{"formula": "In2Ga6AsPSb6", "sg": "Imm2", "xc": "B3PW91", "remark": "doubtful: it includes the strain energy of another functional's geometry", "mixing energy relative to InGa3PSb3 and InGa3AsSb3 in the Amm2 structure [meV atom⁻¹]": 0.404}